Calculated properties

| Crystal | Symmetry | System | Functional | Remark | Result |
|---|---|---|---|---|---|
| 4H-SiC | P63mc | F on C's site next to N on C's site, 4H polytype, charge -1, spin 1/2, on the hexagonal site of C and the quasi-cubic site of C, about C1 symmetry, nucleus: F with 2 Si at 1.63 to 2.01 Å, part of the defect, 2.01 Å from the atom with the most spin | r²SCAN on HSE06 geometries | in a test radical the isotropic part was over 25% off the all-electron value | isotropic ¹⁹F hyperfine coupling a 40.0 MHz; axial ¹⁹F hyperfine coupling b (A∥ = a + 2b) 36.6 MHz |
| gaseous HfF(NMe2) | - | name: (dimethylamido)fluorohafnium | ωB97M-V//ωB97X-D3(BJ) | - | Hf 5d share of the extra electron's orbital in the relaxed anion 91 %; share of the extra electron's orbital in the relaxed anion that lies outside the free atoms' occupied shells 9 %; root-mean-square radius of the extra electron's orbital in the relaxed anion 1.7 Å |
| a-Ga-Zn-O (cation ratio Ga:Zn = 2:1) | - | Ga atom (bonded to 4 O; 2.83 Å from the defect) at an O vacancy (charge +2; the missing O was bonded to 3 Ga; nearest metals Ga at 2.4 Å, Ga at 2.5 Å, Ga at 2.6 Å, Ga at 2.8 Å and Zn at 3.0 Å) | r²SCAN | not checked against measurements; a learned potential made the glass; includes a lasting rearrangement of the glass; without the cell's charged background, about 0.2 eV higher per unit of positive charge; with the core hole its sign may differ | initial-state Ga 1s binding-energy shift (relative to its element's mean in the defect-free film) 0.04 eV; initial-state Ga 1s binding-energy shift (relative to the same atom without the defect) 0.05 eV |
| H interstitial in amorphous In-Zn-O (In:Zn = 5:1) | - | charge -1, as a hydroxyl whose O is bonded to Zn at 2.07 Å, In at 2.14 Å, with the next O 1.79 Å from H | r²SCAN | a learned potential made the glass; this method's wavenumbers just missed their lab check | harmonic O-H stretch wavenumber 3147 cm-1; O-H bond length 0.994 Å; Bader charge of H 0.61 e |
| Ta_Si in TiSi2(111) (C54 phase, Si termination, depth 0.6 Å) | - | axes a < b < c | rev-vdW-DF2 | the clean surface is partly reconstructed | height of Ta above the clean surface's top atoms -0.67 Å; displacement of Ta from the lattice site 0.24 Å; distance from Ta to the nearest Ti 2.57 Å; distance from Ta to the nearest Si 2.61 Å; Bader charge of Ta 0.13 e; largest displacement of a host atom 0.53 Å |
| the reaction CH3NC(CH3)NCH2* → CH3NC(CH3)NCH* + H* on Al-terminated RuAl(100) | - | - | r²SCAN+rVV10//rev-vdW-DF2 | not checked against measurements | reaction energy (each species adsorbed separately) 1.00 eV |
| elementary step NH3(ads) + F(ads) → NH2(ads) + HF(ads) on tetragonal MoSi2(112) with Si termination | - | - | harmonic transition-state theory on optB88-vdW//rev-vdW-DF2 | the same calculation in rev-vdW-DF2 missed its lab check on barriers; a lower minimum than the products' lies just after the saddle | log10 of the backward rate constant in s⁻¹ (300 °C, per site at unit coverages) 12.8 |
| single-silanol-terminated (101) surface of α-cristobalite SiO2 with a hydroxyl density of 4.9 nm⁻² | - | etch step (*NH)(*O)2SiF + HF(g) + NH3(g) → (*NH)(*O)SiF2 + *OH + NH3(g) (HF breaking the Si-O back bond, with NH3 as the proton's relay; NH in place of one of the site's O neighbours), 1.63 nm² cell | HSE06-D3(BJ)//r²SCAN+rVV10 with a ωB97M-V cluster correction | r2SCAN+rVV10 missed its lab check on barriers; a barrierless path may exist; a lower adsorbed state, with the proton already passed, may exist; the saddle may be that of another motion | activation barrier (from the adsorbed state) 1.05 eV |